Calculated properties

B on Si's site with added H near the interface of SiO2 on Si(001), 7.8 Å into the Si from interface 1 | HISS (remark: one site in one model; not checked against measurements) | passivation reaction energy (negative if exothermic) exchanging atoms with H2 molecules (Fermi level at mid-gap of Si) 0.36 eV
β-ZrF4(100) with one additional formula unit of ZrF4, reaction Zr* + 4 F* + 2 H2(g) → ZrH2F2(g) + 2 HF(g) at the added Zr atom (originally bonded to 6 F), surface area of 1.54 nm² per cell | ωB97M-V//r²SCAN+rVV10 (remark: r2SCAN+rVV10 missed its lab check on which materials etch) | overall reaction energy per atom removed 6.41 eV
gaseous Mo(C6H6)(CO), name: (benzene)(carbonyl)molybdenum | G0W0@ωB97X-D3(BJ)//ωB97X-D3(BJ) (remark: not checked against measurements) | binding energy of occupied level 7 (counted from the highest, with levels of like energy grouped) 14.3 eV | binding energy of occupied level 8 (counted from the highest, with levels of like energy grouped) 14.9 eV | binding energy of occupied level 9 (counted from the highest, with levels of like energy grouped) 14.9 eV | binding energy of occupied level 10 (counted from the highest, with levels of like energy grouped) 16.0 eV | binding energy of occupied level 11 (counted from the highest, with levels of like energy grouped) 17.5 eV | binding energy of occupied level 12 (counted from the highest, with levels of like energy grouped) 17.6 eV
gas-phase ligand-exchange reaction Hf(C2H5)Cl3 + Zn(C2H5)2 → Hf(C2H5)2Cl2 + Zn(C2H5)Cl | r²SCAN-D4//ωB97X-D3(BJ) (remark: not checked against measurements; the saddle lies below the separated products; a lower saddle may exist; part of the path wasn't followed, so the barrier may be higher) | transition-state enthalpy at 298 K (relative to the separated reactants, singlet path) -2.0 kJ/mol
hydroxylated m-HfO2(-111) with terminal and bridging OH coverages of 2.3 and 2.3 nm⁻², surface O atom (bonded to H and Hf, and to Al of the adsorbate; 0.3 Å above the adsorbate-free surface's top heavy atom) beside intact adsorbed AlMeCl2, adsorbed at an areal density of 0.76/nm² | HSE06 ΔSCF on r²SCAN+rVV10 geometries (remark: its lab check passed, but had no case like this; a bond of the surface opens) | core-level O 1s binding energy (from the vacuum level of the adsorbate-free surface, calibrated to one measured line) 536.92 eV | core-level O 1s binding-energy shift (relative to the substrate's own line) 1.73 eV
aqueous-phase H2O2 oxidation of the Si-Si bond in a Si(OH)3-Si(SiH3)(GeH3)2 cluster representing SiGe, stepwise oxidation mechanism, 3 additional explicit waters, etchant concentration 1 mol/L | r²SCAN-D4/SMD//B3LYP-D4 (remark: this method missed its lab check) | Gibbs energy barrier at 25 °C (largest rise from the reactants or any minimum reached first) 55.5 kJ/mol | log10 of the Eyring rate per bond in s⁻¹ (25 °C, 1 mol/L of etchant) 3.1
CuI in F-43m, under [110] uniaxial tensile stress | r2SCAN (remark: past the first instability in r2SCAN) | strain energy (at 17.5% tensile strain) 82.7 meV/atom | strain energy (at 20% tensile strain) 100.6 meV/atom | strain energy (at 22.5% tensile strain) 118.1 meV/atom | strain energy (at 25% tensile strain) 135.0 meV/atom
zinc blende AlN with Li on 16.7% of the cation sites and P on 16.7% of the cation sites, stress-free, one quasi-random Al32Li8P8N48 cell | LDA (remark: not checked against measurements) | energy relative to the wurtzite phase -47.2 meV per formula unit
gallium zinc oxide (amorphous, 1 Ga per 1 Zn), Ga atom (bonded to 4 O at 1.79 to 1.88 Å), undefected host, quenched structure no. 6 | r²SCAN with semicore states (remark: such values missed their lab check; a learned potential made the glass) | quadrupole coupling C_Q of ⁷¹Ga -21.5 MHz
HfSiO4 in I41/amd, scandium atom occupying a hafnium lattice site, M_tot = 1 μ_B at q = 0, M_tot = 0 μ_B at q = -1 | HISS + one-dimensional multiphonon theory with HSE06 coupling (remark: the same atoms are lower as another defect; from an extrapolated curve; near or past the s-wave limit, so it only shows fast capture; such values missed their lab check badly, and real capture can be far faster) | direct multiphonon capture cross-section at 300 K (hole capture at charge -1) 3.6e-13 cm²
the reaction Al(C2H5)3* + NiCl2* → Al(C2H5)3Cl* + NiCl* on Al-terminated NiAl(100) | harmonic transition-state theory on optB88-vdW//rev-vdW-DF2 (remark: the same calculation in rev-vdW-DF2 missed its lab check on barriers; close to its periodic image, so may depend on the cell's size; the barrier may be far too high, as the path may not begin at the reactant's lowest pose; only an estimate, as no saddle converged) | log10 of the forward rate constant in s⁻¹ (200 °C, per site at unit coverages) 8.1 | log10 of the forward rate constant in s⁻¹ (300 °C, per site at unit coverages) 8.8 | log10 of the forward rate constant in s⁻¹ (400 °C, per site at unit coverages) 9.3 | log10 of the backward rate constant in s⁻¹ (300 °C, per site at unit coverages) 7.4
adsorbed CH3CH2CHC on the Al/Cu-terminated (001) facet of the η2 phase of CuAl (lattice parameters a > c > b) | rev-vdW-DF2 | net Bader charge on the adsorbate -1.48 e | work function change on adsorption (one adsorbate per 1.23 nm²) -0.30 eV | highest harmonic wavenumber of the adsorbate 3013 cm-1
La2O3(0001) (hexagonal, hydroxylated, 10.0 OH/nm²), surface O atom (bonded to 5 La; 3.3 Å below the adsorbate-free surface's top heavy atom) beside the adsorbed product of the step O-Zr(NEtMe)3* + H2O → O-Zr(NEtMe)2(OH)* + HNEtMe (earlier: Zr(NEtMe)4 binds at O-H and loses NEtMe as HNEtMe), adsorbed at an areal density of 0.83/nm² | r²SCAN on r²SCAN+rVV10 geometries (remark: one of several forms of this termination; the surface is metastable, as it has a lower form; the product may have lower forms) | Bader charge of O (ground state) -1.40 e
BP in F-43m, interstitial Cu at the P core of the 30° Shockley partial, Burgers vector 1/6⟨112⟩, line along ⟨110⟩, glide plane (111), core structure: glide set, with its core atoms paired along the line, one defect per 12.8 Å of line | HSE06 on r²SCAN geometries (remark: the same calculation in r2SCAN missed its lab check in Si; includes the potential of a charged line, which depends on the cell) | binding energy to the dislocation (positive if they attract, Fermi level at mid-gap, charge -1 at the core and +1 in the bulk) 1.44 eV | binding energy to the dislocation (positive if they attract, charge +1) 1.04 eV
aqueous oxidation of the Si-P bond of Si(OH)3-PH2 (a cluster model of phosphorus-doped silicon) by peracetic acid, stepwise oxidation mechanism, 3 additional explicit waters, etchant concentration 1 mol/L | PBE0-D3(BJ)/SMD//B3LYP-D4 (remark: this method missed its lab check; in ωB97M-V/SMD it lies below a neighboring minimum, so is no barrier from that side) | Gibbs energy of the third transition state relative to the separated reactants (Si-P breaks and 4 H transfers, 25 °C) -301.4 kJ/mol
reaction 3 WOF4(g) + 3 CO(g) → W(s) + 2 WF6(g) + 3 CO2(g) | rev-vdW-DF2 (remark: this method missed its lab check, putting depositions too far uphill) | electronic reaction energy -1.59 eV | reaction free energy with each gas at 1 bar (200 °C) -0.19 eV | reaction free energy with each gas at 1 bar (300 °C) 0.05 eV | reaction free energy with each gas at 1 bar (400 °C) 0.30 eV
excess Rh atom in non-crystalline Y2Si2O7, charge state q = +2, electron chemical potential at midgap, average over the cells' most stable sites | r2SCAN (remark: not checked against measurements; a learned potential made the glass) | solution energy (against bulk Rh) 2.96 eV | solution energy (against a free Rh atom) -2.45 eV
near-interface H interstitial in the o-HfO2(100)/a-Al2O3 stack, interface 1, 0.7 Å deep in orthorhombic HfO2, binds 1 O when in charge state +1 and 2 Hf when in charge state -1 | HSE06 (remark: one site in one model; shallow levels aren't counted; its depth differs with its charge) | stable charge with the Fermi level at the VBM of orthorhombic HfO2 1 e | stable charge with the Fermi level at the CBM of orthorhombic HfO2 -1 e
bare monoclinic ZrO2(-111), ordered monolayer of the carboxylic acid C13H23F3O2 (R-COOH → RCOO* + H*, R = 12,12,12-trifluorododecyl, H* on a surface anion), 2.25 molecules per nm², 1 per cell | optB88-vdW on rev-vdW-DF2 geometries (remark: not checked against measurements) | reaction energy per molecule (from the uncoated surface and the gas, negative if favourable) -3.76 eV
the transition state of the gas-phase abstraction CoH(PF3)4 + H → Co(PF3)4 + H2, doublet path | ωB97X-D3(BJ) | magnitude of the imaginary frequency 594 cm-1 | Co-H distance (additional bond between the two reactants) 1.50 Å | Co-H Mayer bond order (additional bond between the two reactants) 0.65 | total Hirshfeld charge on the first reactant's atoms 0.04 e | net spin population on the first reactant's atoms 1.01
wurtzite AlN(0001) capacitor with shorted MoSi2(110) electrodes, 8 cation planes thick, tetragonal MoSi2 strained to fit the film, abrupt single-domain model, polarized from bottom to top, with one N vacancy in the outermost layer at the top interface, one per 75 Å², neutral cell, planes counted from the interface that the polarization points away from | r²SCAN+rVV10 (remark: not checked against measurements; an electrode reconstructed) | density of states at the Fermi level in cation plane 1 0.0044 per eV per cation | density of states at the Fermi level in cation plane 2 0.00035 per eV per cation | density of states at the Fermi level in cation plane 3 4.9e-05 per eV per cation | density of states at the Fermi level in cation plane 4 3e-05 per eV per cation | density of states at the Fermi level in cation plane 5 0.00015 per eV per cation | density of states at the Fermi level in cation plane 6 0.0016 per eV per cation
one F atom + pristine 1L-WSe2 (1H phase, no substrate), in its as-landed position | rev-vdW-DF2 on r²SCAN+rVV10 geometries | net spin moment 1 μB
H/h-BN (one atom on a free-standing monolayer with a single B vacancy), in its as-landed position | r²SCAN+rVV10 | distance from the sheet's mid-plane 0.36 Å | Bader charge of H 0.49 e | magnetic moment in the PAW sphere of H 0.00 μB | shortest distance from the guest H to the sheet's N 1.01 Å | largest displacement of an atom of the sheet 0.71 Å | net spin moment 0.00 μB
diffusion of the interstitial F along the (011) twin boundary in C54 TiSi2, a < b < c | PBEsol (remark: not checked against measurements; some host atoms leave their sites in the lowest form) | segregation energy from the same defect in bulk TiSi2 (negative if bound) -1.19 eV